First-principles data

PbMg3SeTe3 (Pmm2) / r2SCAN+rVV10 / calculated smallest direct gap 2.092 eV
AlB (R3̄m, rhombohedral) / DFT-PBEsol / ρph(300 K) in the ab plane 3.541 μΩ cm / phonon-limited electrical resistivity ρc at room temperature 6.094 μΩ cm / electron-phonon coupling strength λ 0.468 / mean free path of electrons at room temperature 20.45 nm
MnP-type VS, -0.5% isotropic strain within the (001) plane / DFT-PBEsol (remark: without LO-TO splitting) / highest optical phonon frequency at Γ 415 cm-1
Al4CN2O (I-42m), at 6 GPa / DFT-r2SCAN (remark: without LO-TO splitting) / highest optical phonon frequency at Γ 870 cm-1
Cs₃ClBr₂ (P3̄m1, trigonal) / DFT (LDA) / effective mass of electrons 0.38 mₑ
Ti₂CdN (Cmcm, orthorhombic) / PET-OMat-S (machine-learned potential) / modulus of rigidity (Hill average) 51.19 GPa / polycrystalline Young's modulus (Hill) 134.4 GPa / polycrystalline Poisson's ratio ν (Hill average) 0.313 / longitudinal wave speed cL in a polycrystal 5.415 km s⁻¹ / polycrystalline shear wave velocity 2.826 km s⁻¹ / Debye temperature ΘD from the average sound velocity 387.0 K
SnZn3SSe3 (P3m1) / DFT-HSE06 / atomic volume 25.2 A^3/atom
Zn₅Se₃STe (Cm, monoclinic), -1% isotropic strain within the (001) plane / DFT (LDA) / calculated band gap 0.89 eV